Crystal, Symmetry, Case, Method, Result
tungstia, P-42₁m, "+1.5% [110] uniaxial strain, lateral dimensions fixed", DFT-PBEsol, lowest ω_opt(Γ) (< 0 if imaginary) 57.92 cm⁻¹
AgC₂KMo₂, P-6m2, -, SevenNet-l3i5 (machine-learned potential), lowest ω_opt(Γ) (< 0 if imaginary) 52.07 cm⁻¹
tetra-auricupride (AuCu), -, under biaxial strain of +1% in the (001) plane, DFT (LDA), lowest ω_opt(Γ) (< 0 if imaginary) 152.8 cm⁻¹
antifluorite dirubidium selenide, -, "(110) in-plane biaxial strain of +2.4%, no out-of-plane cell relaxation", r2SCAN+D3(BJ)-ATM, lowest ω_opt(Γ) (< 0 if imaginary) 72.97 cm⁻¹; ⟨ε∞⟩ 3.086; long-wavelength index of refraction (isotropic average) 1.757
lead(II) titanate, Pm-3m, at p = 20 GPa, CHGNet 0.3.0 (machine-learned potential), lowest ω_opt(Γ) (< 0 if imaginary) -175.6 cm⁻¹
silver cobaltite, R-3m, "+1.5% [0001] uniaxial strain, lateral dimensions fixed", CHGNet 0.3.0+D3(BJ) (machine-learned potential), lowest ω_opt(Γ) (< 0 if imaginary) 55.75 cm⁻¹
NiAl2, Fm-3m, on the lattice of RhAl2, MACE-MPA-0 (machine-learned potential), lowest ω_opt(Γ) (< 0 if imaginary) 195.3 cm⁻¹
HINaRb, P4mm, -, DFT-PBE, lowest ω_opt(Γ) (< 0 if imaginary) 34.20 cm⁻¹; ⟨ε∞⟩ 2.779; long-wavelength index of refraction (isotropic average) 1.667; refractive index difference ne − no -0.052